Crystal  Space group  measured  Functional  Remark  Result
Cu2CoSnS4  I-42m  -  revPBE  in its own antiferromagnetic order  magnetic moment 0.00 μB/atom
Y3Fe5O12  Ia-3d  band gap = 3.0 eV  BEEF-vdW  -  computed Eg 0.92 eV
SrO2  I4/mmm  a = 3.56, c = 6.56 Å (C11 type)  PBE  -  a-axis lattice constant 3.566 Å; lattice parameter c 6.815 Å
tetragonal Fe2B  I4/mcm  a = 5.11 Å (body-centered tetragonal)  rVV10  -  a-axis lattice constant 5.063 Å; lattice parameter c 4.231 Å